Calculated properties

C9H13Cl2NO2 [P21] by DFT-HSE06 -> calculated direct gap E_g^dir 4.70 eV, calculated energy gap including spin-orbit interaction 4.70 eV
La₂CuFeO₆ (lanthanum copper iron oxide) [P2₁/c] by r2SCAN+U -> calculated direct gap E_g^dir 0.89 eV
Rb₃TlV₂Cl₉ (rubidium thallium vanadium chloride) [C2/m] by DFT-HSE06 -> calculated direct gap E_g^dir 0.61 eV, calculated energy gap including spin-orbit interaction 0.59 eV
Tl₃Ba₂USe₆ (thallium barium uranium selenide) [C2/m] by DFT-HSE06 -> calculated direct gap E_g^dir 1.91 eV